r2SCAN on r2SCAN+rVV10 geometries predicts that a surface N atom (bonded to H and 3 Ti, and to Zr of the adsorbate; 0.1 Å above the adsorbate-free surface's top heavy atom; one of 2 alike) beside the adsorbed product of the step N-H* + Zr(NMe2)4 → N-Zr(NMe2)3* + HNMe2 on TiN(111) with a full NH adlayer extending the nitrogen sublattice (at a coverage of 1.08/nm²) (remark: an idealized termination; the product may have lower forms) has a ground-state q_Bader(N) of -1.56 e, a q_Bader(N) with the core hole (hole charge included) of -1.38 e and a range (max − min) of N 1s shifts over like atoms in the initial-state approximation of 0.06 eV.

r2SCAN-D4/SMD//B3LYP-D4 predicts that the aqueous cleavage of the Si-O bond of SiF3-OSiH3 (a cluster model of SiO2) by water (helped by HF) (3 further explicit waters, etchant at 1 mol/L, associative path) (remark: this method missed its lab check; another of the molecules may react from a side branch more easily) has a largest free energy barrier at 25 °C measured from the reactants or any preceding minimum of 35.7 kJ mol⁻¹ and a log10(k_Eyring/s⁻¹) per bond at 25 °C with 1 mol/L etchant of 6.5.

HSE06 predicts that the N-for-O substitution in amorphous Ga-Zn oxide with 1 Ga to every 1 Zn (at an O site with original Ga–O bonds of 1.85 and 1.89 Å and Zn–O bonds of 2.12 and 2.25 Å) (remark: a learned potential made the glass; not checked against measurements, and a related check on crystals missed; the RPA puts such levels lower in energy; one site in one model) has a (+1/−1) defect level below the bottom of the conduction band of 1.57 eV.

r2SCAN ΔSCF on HSE06 geometries gives an O atom (bonded to 1 Si at 1.67 Å and 2 Hf at 2.11 to 2.30 Å; 5.2 Å from the defect's centre; 3.2 Å into the amorphous HfSiO4 from the interface) at an O vacancy (charge +2; 2.8 Å into the amorphous HfSiO4 from the interface) in a stack of HfSiO4 on (001) silicon (remark: atoms' shifts narrowly missed their lab check; one small model of the interface; a final state kept from drawing electrons into an empty level) an O 1s BE shift vs. the same atom without the defect of 1.66 eV.

r2SCAN on r2SCAN+rVV10 geometries gives a C atom (bonded to 3 H and C) of intact adsorbed EtCOOH on OH-terminated m-ZrO2(-111) (4.5 bridging OH nm⁻²) (at a coverage of 0.75/nm²) (remark: at best metastable, as a reacted form is lower; a bond of the surface opens) a ground-state q_Bader(C) of 0.07 e, a q_Bader(C) with the core hole (hole charge included) of -1.09 e and an adsorbate Bader electron gain in the core-hole state (overstates charge transfer) of 0.09.

r2SCAN with semicore states predicts that an In atom (bonded to 5 O at 2.05 to 2.36 Å) in amorphous 2:3:1 indium-gallium-zinc oxide (quenched structure 4, no defects) (remark: such values missed their lab check, which had only other elements; a learned potential made the glass) has a ¹¹⁵In quadrupole coupling C_Q (eQV_zz/h) of 272 MHz.

r2SCAN predicts that the O atom (of those within 4 Å) whose 1s level changes most at an O vacancy (charge 0) in amorphous In-Ga-Zn oxide (In:Ga:Zn = 2:1:2) (remark: such values missed their lab check; a learned potential made the glass; some sites may ionize in a larger cell; some sites include a lasting rearrangement of the glass) has a mean absolute nuclear quadrupole coupling constant C_Q of oxygen-17 across the 3 sites bonded to 1 indium and 2 gallium neighbours of 4.77 MHz.

r2SCAN+rVV10 predicts that a surface Ge atom (bonded to 3 Ge, and to Hf of the adsorbate; 0.5 Å below the adsorbate-free surface's top heavy atom) beside intact adsorbed HfI4 on bare Ge(100) in the p(2×2) buckled-dimer reconstruction (at a coverage of 0.78/nm²) has a minimum Ge–Ge bond length of 2.44 Å, a length of the longest germanium–germanium bond of 2.60 Å and a length of the Ge-Hf bond to the adsorbed species of 2.65 Å.

r2SCAN+rVV10 gives the band of the skeletal bend at Al bonded to two Cl and two O (mixed with the Al-Cl stretch of Cl bonded to Al and In; Zn-O stretch of O bonded to Al and two Zn; one mode per cell) at the reacting site before the step O-AlCl2* + H2O → O-AlCl(OH)* + HCl (earlier: AlCl3 monomer binds at O-H and loses Cl as HCl) on amorphous InGaZnO4 surface model (OH coverage = 6.9 nm⁻²) (1.2 nm² supercell) (remark: not checked against measurements; one small patch, and a learned potential made the glass; less sure, as it couples to atoms that were held) an IR intensity per cell with the field normal to the surface of 32 km/mol.

r2SCAN predicts that an O atom (bonded to 3 Ga; 2.89 Å from the defect) at interstitial H (charge -1; as a hydroxyl; nearest metals Ga at 2.4 Å, Ga at 2.6 Å, Zn at 2.6 Å, Ga at 2.7 Å and Zn at 2.9 Å) in a-Ga-Zn-O (cation ratio Ga:Zn = 5:1) (remark: not checked against measurements; a learned potential made the glass; metals trap two of the electrons; includes a lasting rearrangement of the glass; without the cell's charged background, about 0.2 eV higher per unit of positive charge; with the core hole its sign may differ) has a ΔEB(O 1s, initial state) with respect to the pristine-film O average of 0.20 eV and an O 1s BE shift (initial state only, same atom, defective minus pristine) of 0.14 eV.

r2SCAN predicts that P substituting for Ir at the coincidence interface of IrAl(110) with Ta-terminated WC-type TaN(0001) (one solute atom per 1.14 nm², matched at 9:16 surface cells, rotated by 5.9°, TaN strained by -0.4% and -4.2%) (remark: this method missed its lab check; an idealized interface, with no sites tried inside the TaN; the host has moments that may be an artifact; the conductor would break within itself first) has a ΔW_sep per solute atom (Rice-Wang), solute on the IrAl fracture surface, negative for embrittlement of -0.48 eV and a ΔW_sep (solute on the IrAl fracture surface) of -0.07 J m⁻².

one-shot HSE06 on r2SCAN+rVV10 orbitals and geometries gives a free-standing (001) film of 6 cation layers cut from monoclinic (P21/c) ZrO2 (2×1 cell, bare, doped with 1 La for Zr and 1 interstitial H per 54 Å² cell, dopants in the outermost cation layer) (remark: not checked against measurements; the k-mesh can miss a band edge) an IP (surface near the dopants) of 7.78 eV, an IE (face away from the dopants) of 8.84 eV, a surface electron affinity on the side of the slab closer to the dopants of 2.30 eV, an EA (far face) of 3.36 eV and a calculated E_gap (counting any surface states) of 5.48 eV.

HSE06-D3(BJ)//r2SCAN+rVV10 gives the reaction SiH3(NiPr2) → SiH3* + NiPr2* (dissociative adsorption) on uncovered (10-10) face of ZnO in the wurtzite structure (surface cell area 1.34 nm²) (remark: not checked against measurements) an adsorption energy before reaction, E(adsorbed) − E(separated) of -1.19 eV.

DD-PBE0 on HSE06 geometries predicts that a defect pair of Al substituting for Si and H in an interstitial position in zircon-type ZrSiO4 (charge +1, spin 1/2, about C1 symmetry, nucleus: Zr with 8 O at 2.06 to 2.32 Å, 2.23 Å from the atom with the most spin) (remark: the isotropic part lacks core polarization) has an axial hyperfine parameter b of ⁹¹Zr (defined by A∥ = a + 2b) of 0.56 MHz.

r2SCAN predicts that an As_2O≡Ga• centre near the interface of Al2O3 on cation-terminated In0.5Ga0.5As(001) (0.5 Å into the In0.5Ga0.5As from interface 1, the upper cation-terminated (001) face of In0.5Ga0.5As against Al2O3, total charge 0, reaction: Ga-H + H′2 → Ga-H′ + HH′) (remark: one path at one site in one model; only H's modes are counted; not checked against measurements) has a zero-point energy contribution to the forward reaction barrier for hydrogen (¹H) of 0.017 eV, a zero-point vibrational energy (ZPVE) correction to the forward barrier height, deuterium case of 0.012 eV, a change in reverse barrier height due to zero-point energy, H case of 0.010 eV, a ZPE correction to the reverse activation energy (D) of 0.007 eV, a reaction ZPE change, products minus reactants, with ¹H of 0.007 eV and a ZPE correction to ΔE_rxn with D in place of H of 0.005 eV.

PBEsol predicts that Cl diffusion in fcc Cu (bulk) (remark: the same calculation in r2SCAN missed its lab check) has an energy penalty for substitutional occupancy by Cl relative to its most stable state there of 0.00 eV and an energy difference between the substitutional Cl–vacancy pair on Cu sites and the most stable state of Cl there of 0.47 eV.